According to r2SCAN+rVV10, orthorhombic Ba1 Mg1 S2 in Pmmn (calculated at 600 K) has a lattice thermal conductivity along the a axis within a single 100 nm grain of 1.4 W m⁻¹ K⁻¹, an intragrain lattice thermal conductivity along b for a grain size of 100 nm of 2.1 W m⁻¹ K⁻¹ and a lattice thermal conductivity κ_L of an individual 100 nm crystallite along the c axis of 0.86 W m⁻¹ K⁻¹. According to r2SCAN meta-GGA, tetragonal Be1 Li2 S4 Si1 in I-4 (calculated at 600 K) has a lattice thermal conductivity along the a axis within a single 100 nm grain of 4.5 W m⁻¹ K⁻¹, an intragrain lattice thermal conductivity along b for a grain size of 100 nm of 4.5 W m⁻¹ K⁻¹ and a lattice thermal conductivity κ_L of an individual 100 nm crystallite along the c axis of 4.9 W m⁻¹ K⁻¹. According to r2SCAN meta-GGA, trigonal Ge1 La1 O6 Sb1 in P312 (calculated at 600 K) has a lattice thermal conductivity along the a axis within a single 100 nm grain of 4.1 W m⁻¹ K⁻¹, an intragrain lattice thermal conductivity along b for a grain size of 100 nm of 4.1 W m⁻¹ K⁻¹ and a lattice thermal conductivity κ_L of an individual 100 nm crystallite along the c axis of 2.9 W m⁻¹ K⁻¹. According to r2SCAN meta-GGA, X2-Lu2SiO5 in C2/c (calculated at 600 K) has a lattice thermal conductivity along the a axis within a single 100 nm grain of 1.7 W m⁻¹ K⁻¹, an intragrain lattice thermal conductivity along b for a grain size of 100 nm of 1.7 W m⁻¹ K⁻¹ and a lattice thermal conductivity κ_L of an individual 100 nm crystallite along the c axis of 1.6 W m⁻¹ K⁻¹.